When the recoil ejection of SiF2 from the surface of initially clean asymmetric-dimer Si(100)-p(2×2) with F added to a coverage of 10.2 × 10¹⁴ atoms/cm² (single 5.413 eV recoil event, entire SiF$_{2}$ fragment knocked perpendicularly away from the surface, initially held by 2 Si–Si bonds with its Si atom 1.49 Å lower than the highest atom, lateral cell area 1.18 nm², 0 K) is calculated with r²SCAN molecular dynamics, the greatest force pulling the SiF2 back is 3.34 eV/Å, the rise of the SiF2 at the greatest force is 0.95 Å, the angle of its flight from the normal (as the SiF2 comes clear) is 14 degrees, the kinetic energy of its lateral motion (as the SiF2 comes clear) is 0.03 eV, the kinetic energy of its rotation and vibration (as the SiF2 comes clear) is 0.09 eV and the kinetic energy of the slab (as the SiF2 comes clear) is 1.07 eV.